We ran r2SCAN on Ca$_2$GeNi$_2$Si (P4mm, tetragonal) and found that its stiffness matrix element C$_{11}$ is 148 GPa, its stiffness matrix element C$_{12}$ is 26.1 GPa, its stiffness matrix element C$_{13}$ is 44.0 GPa, its stiffness matrix element C$_{33}$ is 88.8 GPa, its stiffness matrix element C$_{44}$ is 38.8 GPa and its stiffness matrix element C$_{66}$ is 40.9 GPa. We ran r2SCAN on AgNi$_3$Sb$_4$Sr$_2$ (P-4m2, tetragonal) and found that its stiffness matrix element C$_{11}$ is 116 GPa, its stiffness matrix element C$_{12}$ is 54.7 GPa, its stiffness matrix element C$_{13}$ is 59.7 GPa, its stiffness matrix element C$_{33}$ is 121 GPa, its stiffness matrix element C$_{44}$ is 31.8 GPa and its stiffness matrix element C$_{66}$ is 32.0 GPa. We ran r2SCAN+rVV10 on C$_{16}$H$_6$O$_{10}$V$_2$ (I4$_1$22, tetragonal) and found that its stiffness matrix element C$_{11}$ is 48.9 GPa, its stiffness matrix element C$_{12}$ is 47.0 GPa, its stiffness matrix element C$_{13}$ is 18.6 GPa, its stiffness matrix element C$_{33}$ is 130 GPa, its stiffness matrix element C$_{44}$ is 24.7 GPa and its stiffness matrix element C$_{66}$ is 22.5 GPa. When B$_2$FeMnO$_6$ (P-1, triclinic) is calculated with r2SCAN+U, the stiffness matrix element C$_{44}$ is 79.6 GPa, the stiffness matrix element C$_{55}$ is 75.0 GPa, the stiffness matrix element C$_{66}$ is 115 GPa, the stiffness matrix element C$_{14}$ is -34.2 GPa, the stiffness matrix element C$_{15}$ is -13.5 GPa and the stiffness matrix element C$_{16}$ is 27.0 GPa.